Cl2FNa in P4/mmm was studied in LDA (remark: doubtful: the cell is unstable against strain in DFT), where its elastic constant C11 equals 73.87 GPa, its elastic constant C12 equals 6.62 GPa, its elastic constant C13 equals 9.28 GPa, its elastic constant C33 equals 128.7 GPa and its elastic constant C44 equals -8.17 GPa.
Ca2LaC2 in R-3m was studied in rVV10 (remark: doubtful: the cell is unstable against strain in DFT), where its elastic constant C11 equals 7.08 GPa, its elastic constant C12 equals 99.91 GPa, its elastic constant C13 equals 18.88 GPa, its elastic constant C33 equals 26.58 GPa and its elastic constant C44 equals 2.97 GPa.